Q: What does GGA-PBEsol give for Ti solute atom at a CSL interface of Cu(111) and Ru(0001) (one solute atom per 0.72 nm², matched at 13:12 surface cells, rotated by 16.1°, Ru strained by -2.7% and -2.7%) (remark: the same calculation in r2SCAN missed its lab check; an idealized interface, with no sites tried inside the Ru; the conductor would break within itself first)?
A: The change in ideal work of separation per segregant atom, Rice-Wang thermodynamic model, segregant on the Cu fracture surface (negative if embrittling) is 0.77 eV.

Q: What does ωB97X-D3(BJ) give for the gas-phase oxidative addition Ru(CH3)Cp(CO) + SiH4 → RuH(SiH3)(CH3)Cp(CO) (remark: the bond is only partly broken in the product)?
A: The entropy of reaction at 298 K and 1 bar is -162.4 J/(mol K) and the ΔZPE of reaction is 16.3 kJ/mol.

Q: What does r2SCAN+rVV10 give for Ru(η5-C5H5)2 adsorbed on clean Rh(111) (coverage 1.01 per nm², intact) (remark: partly dissociated, with a bond stretched by over 18%; at best metastable, as a reacted form is lower in r2SCAN+rVV10)?
A: The net Bader charge of the adsorbate is -0.02 e and the adsorbate-induced work function change is -1.54 eV.

Task: estimate the r2SCAN+rVV10 result for tetragonal (P42/nmc) ZrO2 with In on 6.25% of the cation sites and compensating vacancies on 1.56% of the O sites (stress-free, one quasi-random Zr30In2O63 cell).
Answer: mass density 6.137 g/cm³ and ω_eff of the polar phonons 211 cm⁻¹

Q: What does scalar-relativistic LDA give for an isolated pair of neutral Li and Si atoms (lowest electronic state found, head-on collision, by centre-of-mass energy) (remark: not checked against measurements)?
A: The distance of closest approach r0 at E = 1000 eV is 0.2047 angstrom and the distance of closest approach r0 at E = 3000 eV is 0.1072 angstrom.

Task: estimate the rev-vdW-DF2 result for the band of the bend of SiH bonded to Ge and two Si (2 modes per cell) at the reacting site after the step Si2H6(g) → Si2H5* + H* (at the two atoms of one dimer (bare Si and bare Ge)) on Si(001)-2×1 with adsorbed H on all spectator sites (2.4 nm² cell) (remark: not checked against measurements; the product may have lower forms).
Answer: per-cell infrared absorption intensity for light polarized normal to the surface 0.8 km/mol

Q: What does LDA give for a perovskite (SrHfO₃)_8 cell with 1 H inserted interstitially and Ga occupying 1 of the Hf positions (lowest arrangement found, stress-free, space group P1, pseudocubic axes a ≤ b ≤ c) (remark: not checked against measurements)?
A: The lattice parameter a is 4.014 angstrom, the lattice constant b is 4.023 angstrom, the lattice constant c is 4.034 angstrom, the formula unit volume Vfu is 65.13 Å3, the average bond angle at the anions bridging octahedra is 156.1 degrees and the maximum deviation of the cell angles from 90° is 0.5 degrees.

Task: estimate the PBE0-D3(BJ)//ωB97X-D3(BJ) result for the gas-phase DEA reaction SnBr₃I + e⁻ → SnBr₃ + I⁻ (remark: not checked against measurements).
Answer: thermochemical reaction threshold ΔE(0 K) -0.64 eV